compound  space group  system  method  result
NbAl3  P63/mmc, hexagonal  -  HSE06 hybrid DFT  electronic DOS in a window of about ±0.2 eV centered on the Fermi energy 0.367 states/eV per atom
CaPt2Zn3  P6/mmm, hexagonal  -  r2SCAN meta-GGA  electronic DOS in a window of about ±0.2 eV centered on the Fermi energy 0.304 states/eV per atom; direction-averaged Drude plasma frequency 6.317 eV; unscreened plasma energy in the basal plane 4.879 eV; Drude plasma energy ħω_p along the c axis 8.492 eV; orientation-averaged ρλ product 11.73 10⁻¹⁶ Ω m²; basal-plane resistivity scaling figure of merit (ρ_0λ) 16.86 10⁻¹⁶ Ω m²
Y2ZnPd3  R-3m, rhombohedral  -  MS1  electronic DOS in a window of about ±0.2 eV centered on the Fermi energy 0.492 states/eV per atom
La3SnC  Imm2  on the lattice of La3SnO  DFT-LDA  electronic DOS in a window of about ±0.2 eV centered on the Fermi energy 0.759 states/eV per atom
Ir5Tl  Cmmm, orthorhombic  -  HISS  electronic DOS in a window of about ±0.2 eV centered on the Fermi energy 0.566 states/eV per atom
Au2AgNiIn2  C2, monoclinic  -  r2SCAN meta-GGA  electronic DOS in a window of about ±0.2 eV centered on the Fermi energy 0.402 states/eV per atom
Na2NiO2  R-3m, rhombohedral  -  rev-vdW-DF2  electronic DOS in a window of about ±0.2 eV centered on the Fermi energy 0.437 states/eV per atom; spin polarization ratio near the Fermi energy 76.22 %; largest atomic spin magnetic moment 0.973 μB
La2Ag3Zn  Cm, monoclinic  -  r²SCAN+SOC  electronic DOS in a window of about ±0.2 eV centered on the Fermi energy 0.756 states/eV per atom
IrNi2Ag  R-3m  -  GGA-PBEsol  electronic DOS in a window of about ±0.2 eV centered on the Fermi energy 1.265 states/eV per atom; ⟨v_F⟩ 2.659 10⁵ m/s; G_H 93.72 GPa; polycrystalline Young's modulus (Hill) 245.9 GPa; C11 401.5 GPa; C12 159.7 GPa
Pt4Cd  R-3m, rhombohedral  -  r²SCAN+D3(BJ)-ATM  electronic DOS in a window of about ±0.2 eV centered on the Fermi energy 1.134 states/eV per atom
CdSn3O4  Amm2, orthorhombic  ε_biax = +2% in the (001) plane, all other strains zero  v2-sregTM  electronic DOS in a window of about ±0.2 eV centered on the Fermi energy 0.041 states/eV per atom
CrB4  Immm, orthorhombic  under uniaxial strain of -0.8% in the [100] direction  revTPSS  electronic DOS in a window of about ±0.2 eV centered on the Fermi energy 0.096 states/eV per atom
ScHf4Ti  Amm2, orthorhombic  -1.2% (100) biaxial strain  r2SCAN meta-GGA  electronic DOS in a window of about ±0.2 eV centered on the Fermi energy 0.684 states/eV per atom; total energy per atom referenced to zero strain 3.885 meV atom⁻¹; average in-plane stress (σ_xx + σ_yy)/2 (tensile > 0) -2.436 GPa
BaGa2Ge2  I4/mmm, tetragonal  -  GGA-PBEsol  electronic DOS in a window of about ±0.2 eV centered on the Fermi energy 0.381 states/eV per atom; C11 56.19 GPa; C12 56.45 GPa; C13 43.27 GPa; C33 63.12 GPa; C44 9.41 GPa
LaZn3  Pmmn, orthorhombic  in the LaAl3 lattice  vdW-DF-C09  electronic DOS in a window of about ±0.2 eV centered on the Fermi energy 0.834 states/eV per atom
NbMo2  Fd-3m, cubic  -  r²SCAN+rVV10  electronic DOS in a window of about ±0.2 eV centered on the Fermi energy 1.128 states/eV per atom
HfCu2  P6/mmm, hexagonal  +2.25% (0001) biaxial strain  HSEsol  electronic DOS in a window of about ±0.2 eV centered on the Fermi energy 0.429 states/eV per atom; ⟨v_F⟩ 5.359 10⁵ m/s; average in-plane stress (σ_xx + σ_yy)/2 (tensile > 0) 6.367 GPa
Hf3RuIn2  P4/mmm, tetragonal  -  vdW-DF2  electronic DOS in a window of about ±0.2 eV centered on the Fermi energy 0.796 states/eV per atom
CoNi7  Fm-3m  -  GGA-PBEsol  electronic DOS in a window of about ±0.2 eV centered on the Fermi energy 1.543 states/eV per atom; spin polarization ratio near the Fermi energy -80.43 %; G_H 111.7 GPa; polycrystalline Young's modulus (Hill) 289.1 GPa; C11 324.8 GPa; C12 187.9 GPa
Nb5Si  Cmmm, orthorhombic  -  BEEF-vdW  electronic DOS in a window of about ±0.2 eV centered on the Fermi energy 0.871 states/eV per atom
HfNbAsP  P-6m2, hexagonal  in the HfZrAsP lattice  rSCAN  electronic DOS in a window of about ±0.2 eV centered on the Fermi energy 0.465 states/eV per atom
B2 ScZn  Pm-3m, cubic  -  LDA+SOC  electronic DOS in a window of about ±0.2 eV centered on the Fermi energy 1.013 states/eV per atom
YCo2P2  I4/mmm, tetragonal  -1.6% (100) biaxial strain  OFR2  electronic DOS in a window of about ±0.2 eV centered on the Fermi energy 0.377 states/eV per atom; spin polarization ratio near the Fermi energy 4.22 %; largest atomic spin magnetic moment 0.667 μB; total energy per atom referenced to zero strain 8.292 meV atom⁻¹; average in-plane stress (σ_xx + σ_yy)/2 (tensile > 0) -5.774 GPa
InB3N3As  P3m1, trigonal  -  GGA-PBEsol  electronic DOS in a window of about ±0.2 eV centered on the Fermi energy 0.175 states/eV per atom